First-principles data

r2SCAN+rVV10 gives HfNb2Te2 (space group I4/mmm) a n(Hf 5d) per atom summed over filled states of 3.0, an occupied Hf 5d band center relative to the Fermi level of -1.95 eV, a n(Nb 4d) per atom summed over filled states of 4.4, an occupied Nb 4d band center relative to the Fermi level of -2.29 eV, a n(Te 5s) per atom summed over filled states of 1.7 and an occupied Te 5s band center relative to the Fermi level of -12.28 eV.

r2SCAN meta-GGA predicts that Y4Mg3Ga (space group P4/mmm) (remark: metallic, and in good metals electrons carry most of the heat) has a ratio of bulk to shear moduli (K/G) of 1.63, a longitudinal elastic wave velocity (vl) of 4.77 km/s, a vt of 2.77 km/s, a vm of 3.07 km/s, a TD of 307 K and a κph,min of 0.65 W/m·K.

r2SCAN meta-GGA gives gamma2′-AuCd a rigidity modulus of 18.0 GPa, a modulus of elasticity of 51.1 GPa, a Poisson's coefficient ν of 0.42, a D_calc of 13.7 g/cm³, a modulus of hydrostatic compression of 101 GPa and a universal elastic anisotropy (AU) of 4.8. When AuCd (trigonal, P31m) is measured, the density is 14.02 g/cm³ (298 K, X-ray density, X-ray diffraction).

r2SCAN+rVV10 gives GeSbP (space group Pm) a stiffness matrix element C46 of -1.0 GPa.

r2SCAN meta-GGA predicts that ScMg16Al12 (space group I-43m) has a C_abs/V of a small sphere in water (400–700 nm) of 6.2 μm²/μm³ and a C_abs/V of a small sphere in water (700–1350 nm) of 2.0 μm²/μm³.

r2SCAN+rVV10 gives C6H2Cl4 (space group P2_1/c) a n(C 2p) per atom summed over filled states of 2.9, a n(H 1s) per atom summed over filled states of 0.7, an occupied H 1s band center relative to the valence band maximum of -6.13 eV, a n(Cl 3p) per atom summed over filled states of 5.1 and an occupied Cl 3p band center relative to the valence band maximum of -3.28 eV.

r2SCAN meta-GGA predicts that Sn2SiS4 (space group Cm) has an Eg (r2SCAN, no SOC) of 1.07 eV. In the lab, Sn2SiS4 (monoclinic, P21/c) shows a band gap of 2.0 eV.

r2SCAN meta-GGA predicts that MnCr2HfS6 (space group R3) has a dNN(Cr–S) of 2.41 Å, a dNN(Mn–S) of 2.48 Å and a dNN(Hf–S) of 2.50 Å.